Simulation summary

Q: What does r²SCAN+U+rVV10 give for the InMoO₃ (102̄) surface (P2₁/m, #11) (remark: perhaps lowered by a distortion)?
A: The surface energy is 0.86 J/m².

Task: estimate the r²SCAN result for the InPdZn (112) surface (Pnma, #62).
Answer: surface energy 0.95 J/m²

Task: estimate the r²SCAN+rVV10 result for the Ag₃SnTe₃ (110) surface (P2₁/c, #14) (remark: perhaps lowered by a distortion).
Answer: surface energy 0.35 J/m²

Q: What does r²SCAN+U+rVV10 give for the CuMg₅O₆ (131) surface (C2/m, #12)?
A: The surface energy is 1.21 J/m².

Task: estimate the r²SCAN+U+rVV10 result for the CrO₉P₃ (101̄) surface (Cc, #9).
Answer: surface energy 1.32 J/m²

Q: What does r²SCAN give for the C₂InLiO₆ (0001) surface (R3̄, #148)?
A: The surface energy is 0.38 J/m².

Task: estimate the r²SCAN+rVV10 result for the BiCaLi (101) surface (Pnma, #62).
Answer: surface energy 0.81 J/m²

Q: What does r²SCAN give for the Sb₁₆Si₇TiZn₈ (122) surface (I4̄, #82) (remark: may be polar)?
A: The surface energy is 0.68 J/m².

Q: What does r²SCAN give for the Cu₅Ga₃La₂ (001) surface (P4mm, #99)?
A: The surface energy is 1.28 J/m².

Q: What does r²SCAN+rVV10 give for the Ca₂LaNSn (110) surface (P4/mmm, #123)?
A: The surface energy is 1.09 J/m².

Q: What does r²SCAN give for the CoIrLa₂O₆ (100) surface (P2₁/c, #14)?
A: The surface energy is 1.37 J/m².

Task: estimate the r²SCAN+rVV10 result for the F₃N₃S₃ (32̄1̄2) surface (R3̄, #148).
Answer: surface energy 0.15 J/m²